Computed values

Task: estimate the r2SCAN+rVV10 result for the (100) surface plane of Cu2ZnGeTe2S2 in No. 5.
Answer: surface energy per unit area 0.52 J/m^2

Task: estimate the r²SCAN result for Mn9Co8CdAl18 in No. 12.
Answer: modulus of rigidity (G) 76 GPa and Young modulus 183 GPa

Q: What does r²SCAN give for AlGePo in No. 166?
A: The formation energy of the most stable exchange antisite pair is 0.76 eV.

Q: What does r²SCAN give for In3SbS2 in No. 71?
A: The volume per atom is 24.5 Å3/atom.

Q: What does r2SCAN, of the electrons alone, at long wavelengths give for Sr2LaBiO6 in No. 14?
A: The Δn is 0.032 and the n is 2.061.

Task: estimate the r²SCAN result for an interstitial magnesium atom (Mg_i) in Hg2SnSiP4 in No. 82 (remark: with one Hg atom pushed out of its site, may include the filling of a band).
Answer: voltage for inserting one magnesium atom -0.59 V

Q: What does r²SCAN give for Mn4FeGe in No. 187?
A: The E_form is 0.00 eV atom⁻¹.

Q: What does r²SCAN give for Y6Ir2O in No. 12?
A: The modulus of rigidity (G) is 29 GPa and the Young modulus is 75 GPa.

Q: What does DD-r2SCANH with spin-orbit coupling give for elpasolite Rb2NaYF6?
A: The calculated VBM–CBM gap is 12.54 eV.

Task: estimate the r²SCAN result for NaBaRhH6 in F-43m.
Answer: incompressibility 35 GPa

Q: What does DD-r2SCANH with spin-orbit coupling give for InAlP2 in No. 115?
A: The DD-r²SCANH E_g(min. direct) − E_g(fundamental) is 0.25 eV.

Q: What does a fit to the RPA's screening (on r2SCAN's bands) give for CdZn3Se4 in No. 215?
A: The inverse screening length μ is 1.20 Å⁻¹.

Task: estimate the r2SCAN+rVV10 result for the (10-13) surface plane of SrGaGe2 in No. 164.
Answer: surface energy per unit area 0.80 J/m^2

Q: What does HSE06 give for FeB2 in No. 59?
A: The calculated VBM–CBM gap is 0.00 eV.

Q: What does r²SCAN give for the (112) surface of D022 TiAl3 in I4/mmm?
A: The work function Φ is 4.21 eV.

Task: estimate the r²SCAN result for the (001) surface plane of Ni5Pd7 in No. 12.
Answer: r2SCAN molecular adsorption energy of H2O -0.53 eV